* intermediate of H2O2-mediated oxidation of the In–As bond of In(OH)2(H2O)–AsH2, a cluster model of InAs, in water, 3 further explicit waters, etchant at 1 mol/L, multistep oxidation; at this point: with the bond whole and no new group other than water on the metal after the oxidant has split: B3LYP-D4/C-PCM d(In–As) for the bond to the leaving group 2.839 Å